compound & symmetry & case & theory & remark & result \\
\hline
rhombohedral molybdenum disulphide & - & substitutional boron impurity at the sulfur site (BS), Wyckoff site 3a, coordination number 3 with Mo ligands, mean distance 2.40 Å, each chemical potential equal to the energy per atom of the pure element & r²SCAN+rVV10 with HSE06 band edges & not checked against measurements & formation energy for E$_{F}$ in the middle of the band gap 3.49 eV; thermodynamically stable charge state at E$_{F}$ = E$_{VBM}$ + E$_{g}$/2 -1 e \\
AlH$_{2}$Cl/Mo(110) & - & - & optB88-vdW//rev-vdW-DF2 & the same calculation in rev-vdW-DF2 missed its lab check; some starts fell apart, so it may be short-lived & surface binding energy of the adsorbate, E$_{b}$ (negative if bound) -3.01 eV; formation energy referenced to solid Al and gas-phase HCl and H$_{2}$ -3.40 eV \\
gas-phase reaction HfCp2Cl2 + C6H5OH → Hf(OC6H5)CpCl2 + CpH & - & second reactant: a molecular model of a phenolic hydroxyl; surface modeled: an oxidised carbon mask, or a resist & transition-state theory with Eckart tunneling on PW6B95-D3(BJ)//ωB97X-D3(BJ) & not checked against measurements; part of the path wasn't followed, so the barrier may be higher & log10 of the high-pressure-limit rate constant (cm³ molecule⁻¹ s⁻¹) at 100 °C -26.3; log10 of the high-pressure-limit rate constant (cm³ molecule⁻¹ s⁻¹) at 200 °C -24.2; log10 of the high-pressure-limit rate constant (cm³ molecule⁻¹ s⁻¹) at 300 °C -22.8; log10 of the high-pressure-limit rate constant (cm³ molecule⁻¹ s⁻¹) at 400 °C -21.8 \\
InGaZnO$_{4}$ in a low-density amorphous state at 4.75 g/cm³ & - & O atom (bonded to 2 Ga and 1 Zn at 1.86 to 1.91 Å), defect-free quenched configuration #3 & r²SCAN with semicore states & such values missed their lab check; a learned potential made the glass & C_Q(¹⁷O) 4.62 MHz \\
Ta$_{2}$Be & I4/mcm & - & DFT (r2SCAN) & not checked against measurements & total Fermi surface area, summed over both spins 25.8 Å⁻²; Fermi velocity averaged over the Fermi surface 4.48 ×10⁵ m/s; Fermi-level DOS per atom 0.572 states/(eV atom) \\
a 3-atom Ag cluster on bare θ-TaN(0001), ending in Ta & - & unreacted with the surface & RPBE & the same calculation in r2SCAN+rVV10 missed its lab check; the heaped form may be barely stable, or a saddle & energy of the heaped or upright form less the flat-lying form 1.25 eV \\
Li atom dissolved interstitially in amorphous SiOCN with 11% H content & - & charge state q = 0, lowest-energy site per supercell, averaged over supercells & DFT (r2SCAN) & not checked against measurements; the glass is a bond-switching model; charge or spin leaves the guest in some cells & dissolution energy relative to bulk Li -0.07 eV; E$_{sol}$ vs. isolated Li atom -1.65 eV \\
CH$_{4}$ adsorbed on hydroxylated m-HfO$_{2}$(001), 7.6 bridging OH nm⁻² & - & 0.95 intact molecules per nm² & HSE06-D3//r²SCAN+rVV10 & not checked against measurements & adsorption energy, negative when adsorption is favourable -0.26 eV \\
TaNi3 & P21/m & r2SCAN structure, axes a < b < c & r²SCAN + spin-orbit coupling & - & ratio λ/⟨σ⟩ of mean free path to direction-averaged conductivity (constant λ) 21.7 ×10⁻¹⁶ Ω m² \\
HfO$_{2}$:(Gd,Ta) in the polar Pca2₁ phase, on 6.25% and 6.25% of cation sites respectively & - & fully relaxed, one Hf$_{28}$Gd$_{2}$Ta$_{2}$O$_{64}$ SQS, lowest unconstrained polarization switching pathway found for 32 f.u. & DFT (LDA) & not checked against measurements & ΔE$_{sw}$ (switching barrier) 54.9 meV per formula unit \\
reaction Ru(C2H5)Cp(CO)2* → Ru(C2H5)Cp(CO)* + CO* on Ru(0001) & - & - & harmonic transition-state theory on optB88-vdW//rev-vdW-DF2 & the same calculation in rev-vdW-DF2 missed its lab check on barriers & log₁₀ of the forward rate constant k$_{f}$ (s⁻¹) at 200 °C 13.0; log₁₀ of the forward rate constant k$_{f}$ (s⁻¹) at 300 °C 13.1; log₁₀ of the forward rate constant k$_{f}$ (s⁻¹) at 400 °C 13.1; common logarithm of the rate constant of the back reaction in s⁻¹ per site, at 300 °C and unit coverages 6.4; log10 of the reactive sticking coefficient at 300 °C 0.0 \\
gas-phase ion-pair formation e⁻ + SnH(OMe) → SnH⁺ + OCH3⁻ + e⁻ & - & - & B2GP-PLYP-D3(BJ)//ωB97X-D3(BJ) & not checked against measurements & thermochemical onset at 0 K 9.09 eV \\
decomposition of adsorbed cyclo[CCH$_{2}$CHCHCHCHCHCH] to adsorbed cyclo[CCH$_{2}$CCHCHCHCHCH] and adsorbed H on Si-terminated PtSi(011) (cell axes b < a < c) & - & - & rev-vdW-DF2 & - & C-H bond length in the transition state (breaking bond) 1.76 Å; magnitude of the TS imaginary frequency with the slab atoms held fixed 745 cm⁻¹; net charge on the adsorbate at the saddle point (Bader partitioning) -1.23 e; zero-point vibrational energy correction to the forward reaction barrier -0.18 eV \\
amorphous InZnO_x (In/Zn = 5/1) & - & O atom (of a hydroxyl; neighbours Zn at 2.06 Å (which has 4 O), In at 2.23 Å (6 O), In at 2.28 Å (5 O); H at 0.982 Å; 0.98 Å from the defect) at interstitial H (charge +1; as a hydroxyl; nearest metals In at 2.4 Å, Zn at 2.5 Å, In at 2.6 Å, Zn at 2.9 Å and In at 3.2 Å) & LAK on r²SCAN geometries & such values missed their lab check; a learned potential made the glass & C_Q(¹⁷O) -5.26 MHz; asymmetry parameter of the nuclear quadrupole interaction 0.76 \\
gas-phase reaction BH2N(C(CH3)(NCH3))(CH3) → BH2N(C(CH3)(N))(CH3) + CH3 & - & - & CCSD(T)//PBE0-D3(BJ) & not checked against measurements & ΔH$_{rxn}$ at 298 K 306.1 kJ/mol \\
the gas-phase dissociative electron attachment e⁻ + SOF2 → SOF⁻ + F & - & - & ωB97M-V//ωB97X-D3(BJ) & not checked against measurements & thermochemical onset at 0 K 2.68 eV \\
ferroelectric LiNbO3 & R3c & Mo on Nb's site & DFT (r2SCAN) & the spin is unsure & local magnetic moment on the Mo atom in charge state -2, within its PAW sphere 2.07 μB \\
amorphous indium gallium zinc oxide with an atomic ratio of In:Ga:Zn = 5:1:3 & - & O atom (bonded to 4 In; 3.09 Å from the defect) at interstitial H (charge +1; as a hydroxyl; nearest metals Zn at 2.2 Å, Ga at 2.5 Å, In at 2.7 Å, In at 2.7 Å and In at 2.7 Å) & HSE06 on r²SCAN geometries & such values missed their lab check; a learned potential made the glass; the structure isn't a minimum in HSE06; the sign means little, as η is near 1 & C_Q(¹⁷O) 2.53 MHz \\
gas-phase dissociative ionization e⁻ + Co(CO)2(NO)(CNMe) → Co(CO)2(NO)⁺ + CNMe + 2 e⁻ & - & CNMe: methyl isocyanide & B2GP-PLYP-D3(BJ)//ωB97X-D3(BJ) & not checked against measurements & thermochemical onset at 0 K 9.11 eV \\
wurtzite GaN & P63mc & Fe on Ga's site next to Si on Ga's site, charge +1, C1 symmetry, local vibrational mode: the 7th highest of 7, in a phonon gap & DFT (r2SCAN) & - & fraction of the mode's kinetic energy localized on the defect's Si atom 0.41; normalized kinetic energy distribution (KED) weight in the mode for a neighboring N atom 1.79 Å away from the defect's Si 0.12; normalized kinetic energy distribution (KED) weight in the mode for a neighboring N atom 1.77 Å away from the defect's Si 0.07; kinetic energy distribution (KED) fraction for the more strongly contributing of 2 N atoms located 1.78 Å from the defect Si 0.06; kinetic energy distribution (KED) fraction for the more weakly contributing of 2 N atoms located 1.78 Å from the defect Si 0.04; angle of the mode eigenvector to the crystallographic c axis at the defect's silicon atom 12 degrees \\
reaction AlH(N(CH3)2)* → AlH* + N(CH3)2* on Al-terminated γ-TiAl(110) & - & - & optB88-vdW//rev-vdW-DF2 & this method puts whole depositions too far uphill & reaction energy with each species adsorbed separately 0.23 eV \\
α-quartz silicon dioxide & - & silver interstitial ($\mathrm{Ag_{i}}$), charge +2, spin 1/2, about C2 symmetry, nucleus: Si with 4 O at 1.58 to 1.69 Å, 2.89 Å from the atom with the most spin, mean of 2 alike & PBEsol on HSE06 geometries & - & local spin population from Voronoi analysis 0.000 electrons \\
anatase TiO2 with 1 Zr for Ti in 8 formula units & - & stress-free, space group P-42m & DFT (LDA) & not checked against measurements & theoretical energy gap 2.12 eV \\
a-HfO$_{2}$ between two TiN(001) contacts & - & O atom (bonded to 1 Al at 1.86 Å and 2 Hf at 2.02 to 2.14 Å; bonded to the added Al; 2.1 Å into the amorphous HfO2 from the electrode's outer plane) at Al on Ti's site (0.3 Å outside the electrode's outer plane) in a stack & PBEsol ΔSCF on r²SCAN geometries & atoms' shifts narrowly missed their lab check; one small model of the interface; the stack has a lower, rebuilt form; the shift's zero is unsure by a few tenths of an eV & O 1s core-level shift relative to the mean binding energy 3 to 5.5 Å from the metal in defect-free amorphous HfO$_{2}$ -0.25 eV; initial-state term of ΔE$_{B}$(O 1s) relative to the mean E$_{B}$ at 3–5.5 Å from the metal in defect-free amorphous HfO$_{2}$ -0.42 eV; final-state contribution to the O 1s core-level shift relative to the average line 3 to 5.5 Å from the metal in defect-free amorphous HfO$_{2}$ 0.17 eV \\
amorphous indium gallium zinc oxide (In:Ga:Zn = 1:3:2 in atomic ratio) with interstitial hydrogen & - & q = -1, H–Zn = 1.78 Å, H–In = 1.91 Å, nearest O at 2.45 Å from H & DFT (r2SCAN) & a learned potential made the glass; this method's wavenumbers just missed their lab check & highest hydrogen mode frequency, harmonic 1348 cm⁻¹; net charge on H by Bader partitioning -0.47 e \\
Ir on Ta's site in amorphous Ta36Si14N50 & - & mean over sites & PBEsol on r²SCAN geometries & not checked against measurements; a learned potential made the glass; some hops end in hardly any well; some hops differ from the host atom's; only 1 site gave a value; sites were chosen for an easy hop of the host's atom & ΔE$_{a}$ vs Ta self-diffusion, vacancy hop (barrier difference − binding) 0.86 eV \\
zinc-blende GeSi & F-43m & Cr on Si's site, ordered model, neutral, 2 unpaired electrons & HSE06 (partly with r²SCAN force constants) + T-matrix & not checked against measurements; leaves out scattering by the defect's spin or reorientation; from a small supercell, whose images affect the defect strongly; the real, disordered material conducts heat much less well & phonon frequency at the scattering resonance 2.0 THz \\
La-substituted polar orthorhombic HfO$_{2}$ with La on 12.5% of cation sites and 3.12% of the O sites vacant to compensate it & - & (001) film, -2% biaxial strain, Hf$_{28}$La$_{4}$O$_{62}$ SQS cell, single domain, axis 1 = long axis, axis 3 ∥ P (fluorite reference) & r²SCAN+rVV10 & not checked against measurements; the polar phase is strongly distorted & elastic stiffness constant C$_{11}$ 352 GPa; elastic stiffness constant C$_{22}$ 385 GPa; elastic stiffness constant C$_{33}$ 411 GPa; elastic stiffness constant C$_{23}$ 153 GPa; elastic stiffness constant C$_{13}$ 141 GPa; elastic stiffness constant C$_{12}$ 166 GPa \\
AbA BcB CaC AbA homostructure of 4 MoSe$_{2}$ monolayers & - & registry given bottom first, anions in caps, applied E$_{z}$ = D/ε0 with z pointing up, frozen ions & DFT (LDA) & not checked against measurements & theoretical electronic band gap with a field of 2 V/nm applied 0.610 eV \\
diffusion of the Sc self-interstitial along the coincidence interface of Al3Sc(111) with Ti-terminated TiN(111) & - & 1:4 lattice match, 0° rotation, strains of -3.4% and -3.4% in TiN & DFT (r2SCAN) & this method missed its lab check; an idealized interface; the defect's lowest form includes an antisite, and might come apart & E$_{segr}$ vs the same defect in bulk Al$_{3}$Sc (<0 = bound) -0.48 eV \\
the gas-phase dissociative ionization e⁻ + MoCl2Br2 → MoClBr2⁺ + Cl + 2 e⁻ & - & - & CCSD(T)//ωB97X-D3(BJ) & not checked against measurements; some of this molecule's thresholds have a large triples correction & thermochemical onset at 0 K 12.12 eV \\
pentatungsten trisilicide (W$_{5}$Si$_{3}$) & I4/mcm & silicon antisite on the tungsten site (SiW), W(16k) & r²SCAN + dilute-defect thermodynamics & not checked against measurements & low-temperature effective formation energy at exact stoichiometry 2.37 eV \\